Q: What does transition-state theory on rev-vdW-DF2//r²SCAN+rVV10 give for trihydrido(trimethylamine)aluminium adsorbed on a full inhibitor layer of (dimethylamino)trimethylsilane (bound by SiMe3(NMe2) + H* → SiC3H9* + C2H7N; 2.8 per nm²) on non-crystalline SiO2 with 4.1 surface OH groups per square nanometer (1.45 nm² surface unit cell, gas-phase pressure of 10 Pa) (remark: not checked against measurements; one patch of a glass that a learned potential made; the slab has a lower form; with estimated vibrations)?
A: The log10 of the equilibrium fractional coverage by the intact molecule, ignoring reactions (250 °C) is -9.3.

Q: What does transition-state theory on optB88-vdW//r²SCAN+rVV10 give for the reaction [C6H5N]H* + Y(MeCp)3 → [C6H5N]Y(MeCp)2* + MeCpH (Y(MeCp)3 = tris(methylcyclopentadienyl)yttrium) at a full inhibitor layer of aniline (bound by aniline + OH* → C6H6N* + H2O; 4.2 per nm²) on amorphous HfO2 with 6.7 OH per nm² (1.19 nm² cell, gas at 10 Pa) (remark: not checked against measurements; from a constrained structure, not a true saddle; one patch of a glass that a learned potential made; with estimated vibrations)?
A: The log10 of the rate constant of the reaction from the adsorbed state in s⁻¹ (250 °C) is -23.4.